Crystal; Case; Functional; Remark; Optical effective mass (undoped host with as many electrons in jellium) [m_e]; Unscreened plasma energy (undoped host with as many electrons in jellium) [eV]
P-4m2 phase of Si3Ge with tellurium substituted for 6.25% of its germanium atoms (7.5×10²⁰ dopants per cm³); atomically ordered alloy, neutral dopants on a regular lattice, r2SCAN cell of the dopant-free crystal, SOC off; TASK on r2SCAN geometries; "the same calculation in HSE06 missed its lab check; the sampled k-points may miss some valleys"; 0.451; 2.15